Simulation summary

With r²SCAN, we obtain for Cs3Na(CO3)2 [P-3m1] an atomic volume of 18.5 Å³/atom.